r2SCAN with semicore states gives a Zn atom (bonded to 4 O at 1.89 to 2.05 Å) in amorphous In-Zn-O with In:Zn = 1:3 (defect-free quenched configuration #4) (remark: such values missed their lab check; a learned potential made the glass) a C_Q(⁶⁷Zn) of 23.2 MHz.